Simulation summary

a-SiO2 slab carrying 1.4 free OH per nm² of surface, etch step (*O)3Si(OH) + HCl(g) → (*O)3SiCl + H2O(g) (HCl replacing OH), initial coordination shell of the reacting Si: 4 O at 1.62, 1.63, 1.65 and 1.66 Å, scissile bond 1.62 Å, supercell area 1.45 nm² | r²SCAN+rVV10 (remark: this method missed its lab check on barriers; one patch of a glass that a learned potential made; one site of one small amorphous model; the surface is metastable, as it has a lower form) | forward barrier from the adsorbed state 1.07 eV | E(TS) − E(separated reactants) 0.69 eV | reverse activation energy relative to the adsorbed products 0.77 eV